Computed values

- anatase TiO2, (101) film at -0.5% biaxial strain, space group C2/m, the ideal anatase cell's axes: GGA-PBEsol (remark: the same calculation in PBEsol on the r2SCAN+rVV10 structure missed its lab check) optical permittivity along a 6.81, optical permittivity along b 6.91, optical permittivity along c 6.26
- anatase TiO2 with 1 Ga for Ti and 1 Ta for Ti in 8 formula units, lowest arrangement found, stress-free, space group P-42m, the ideal anatase cell's axes a ≤ b: PBEsol on r2SCAN+rVV10 geometries (remark: this method missed its lab check) optical permittivity along a 6.27, optical permittivity along b 6.27, optical permittivity along c 5.77